DFT results

With HSE06 + Boltzmann transport with a constant mean free path, we obtain for Sc5Pd4Si6 (space group #71) (relaxed using the r2SCAN functional, a the shortest axis and c the longest) (remark: not checked against measurements) a transverse Lorentz-force magnetoresistance Δρ/ρ (mean over three axes, B × MFP = 100 T nm) of 4.2 %, a transverse Lorentz-force magnetoresistance Δρ/ρ (mean over three axes, B × MFP = 1000 T nm) of 85 %, an orbital LMR at B × MFP = 100 T nm (mean of three axes) of 2.3 % and an orbital LMR at B × MFP = 1000 T nm (mean of three axes) of 37 %. With harmonic transition-state theory on r2SCAN+rVV10//rev-vdW-DF2, we obtain for the reaction O3* → O2* + O* on Ru(0001) precovered with 1.3 (EtCp) per nm² (1.59 nm² cell) (remark: the same calculation in rev-vdW-DF2 missed its lab check on clean surfaces' barriers; an adsorbed state may be short-lived; only a state on top of the layer, and a chemisorbed one may have been missed; no saddle, as the path falls straight to the products; may be too fast, as any rise to the separated fragments isn't counted; a reactant or product has no intact minimum; further bonds break past the saddle) a log10 of the reverse rate constant in s⁻¹ at 300 °C, per site at unit coverages of 1.0. Calculations on Mn incorporated on the Hf sublattice in monoclinic HfO2 (space group #14) (μ_tot(q = -1) = 4 μB, μ_tot(q = -2) = 5 μB) with hybrid DFT (HSE06) (remark: such values missed their lab check) yield a lattice relaxation energy in charge state -1, starting from the relaxed structure of charge state -2 of 1.39 eV, a Huang–Rhys factor S for relaxation in charge state -1 from the geometry of charge state -2 of 31, an effective harmonic phonon energy of the q = -1 potential energy curve in the -1/-2 configuration coordinate diagram of 40 meV, a lattice relaxation energy in charge state -2, starting from the relaxed structure of charge state -1 of 1.60 eV, a Huang–Rhys factor S for relaxation in charge state -2 from the geometry of charge state -1 of 42 and an effective harmonic phonon energy of the q = -2 potential energy curve in the -1/-2 configuration coordinate diagram of 34 meV. Calculations on a free-standing 0.8 nm diameter [110] nanowire of TaAs (space group I41md) (14 atoms per repeat, as Ta7As7, 300 K, current along the wire) with PBEsol on rescaled r2SCAN geometries (remark: not checked against measurements; partly reconstructed from the ideal cut; very sensitive to the Fermi level) yield a ballistic conductance Gb of 0.748 G₀, a ballistic conductance normalised to cross-sectional area of 0.117 ×10¹⁵ S/m², a ballistic conductance per unit area relative to bulk of 2.68 and a conductivity relative to bulk at the same constant relaxation time of 1.97.